DFT results

NiRu₄Zr₅ (P4/mmm), (101) slab, 9.5 Å thick film / PET-OMat-S (machine-learned potential) / surface energy 2.14 J/m2
AgCl₆Na₂Pb (R3), Mg atom occupying a Na lattice site (site 1 of 2), site fraction 1/8 / MACE-MPA-0 (machine-learned potential) / substitution energy -2.03 eV
Al₄CuNiRuW (Fmm2) / vdW-DF (remark: doubtful: it includes the strain energy of another functional's geometry) / energy of mixing from Ru2NiCuAl4 and W2NiCuAl4 in the Pmmm structure 16.46 meV/atom
AsIn₄P₂Sb (Cm), neutral Cu in an interstitial position, 32-atom supercell, referenced to the pure elements / GGA-PBEsol (remark: doubtful) / formation energy 1.34 eV
I₂La₂Sn (P3̄m1), two-dimensional (2D) nanosheet, N = 2 layers / LAK / ionization potential 4.55 eV
Ca₂O₁₂Pd₂SeTe (C2) / EV93 (remark: doubtful) / hole mass (harmonic mean over directions) 4.879 m_e
MnGaAl (Amm2) / GGA-PBEsol / density of states within about 0.4 eV of the Fermi level 0.566 states/eV per atom / spin polarisation near the Fermi level 1.05 % / largest spin moment on one atom 1.370 μB
CuFeGa₂Hf₂Ir₂ (P4̄m2), Zr atom occupying a Hf lattice site, 25% Zr substitution / HSEsol / density of states within about 0.4 eV of the Fermi level 0.347 states/eV per atom / spin polarisation near the Fermi level 35.47 % / net spin moment of the cell 4.733 μB / largest spin moment on one atom 2.760 μB
HfZrV4 (F-43m), neutral V vacancy, 24-atom cell, from the pure elements / GGA-PBEsol / formation energy 2.02 eV
Al₃Hf₃IrSi₂ (P6̄2m) / PET-OMat-S (machine-learned potential) / lowest optical phonon at the zone centre (negative if imaginary) 93.40 cm⁻¹
Ba₃Mg₈Sr (R3m), Li atom occupying a Mg lattice site (site 4 of 4), site fraction 1/32 / GGA-PBEsol / density of states within about 0.4 eV of the Fermi level 0.872 states/eV per atom
TaSnPtS6 (P1), V substituting for Ta, 1 in 4 / r2SCAN+rVV10 (remark: doubtful: the cells may differ in a second way, such as a distortion that only some of them made, so their differences needn't come from the stated change) / density of states within about 0.4 eV of the Fermi level 0.186 states/eV per atom
CoCuRu, (101̄0)-cut slab, roughly 9 angstroms thick / HISS (remark: doubtful) / work function 4.33 eV
CaN₂SrZn (I4mm) / r²SCAN (remark: doubtful) / hole mass (harmonic mean over directions) 0.806 m_e
Ga₈S₄Se₃Te (Pm) / r2SCAN+D3(BJ) / calculated widest gap near the Fermi level 1.426 eV / calculated gap between filled and empty levels 1.426 eV
H₂O₂Sr (Pnma), Pb atom occupying a Sr lattice site, site fraction 1/8 / DFT-LDA (remark: doubtful: it includes the strain energy of another functional's geometry) / substitution energy 4.31 eV
Hf₂N₂Se (Immm), (100) slab, 12.4 Å thick film / r2SCAN+D3(BJ) (remark: doubtful: it includes the strain energy of another functional's geometry) / surface energy 1.98 J/m2
Ba2Nb2O7 (C2/m) / r2SCAN+rVV10 / electron effective mass 0.57 m_e
AuCo₂Ni₅ (I4/mmm) / r²SCAN / volume 11.7 Å³/atom
BaMn2As2O (P4/mmm), neutral H interstitial, 24-atom cell, from the pure elements / GGA-PBEsol / formation energy 0.58 eV
chalcopyrite AlCuTe₂, Mo atom occupying an Al lattice site, site fraction 1/8 / r²SCAN / net spin moment of the cell 0.999 μB / largest spin moment on one atom 0.873 μB
Ag₃Al (C2/c), (001) slab, 4.7 Å thick film / HSEsol / work function 4.47 eV
HfZr2CN2 (I4/mmm) / GGA-PBEsol (remark: without LO-TO splitting) / highest zone-center phonon 566 cm-1
PbS₂Sn (P1̄), Ga atom occupying a Sn lattice site, site fraction 1/8 / MACE-MPA-0 (machine-learned potential) / substitution energy 0.26 eV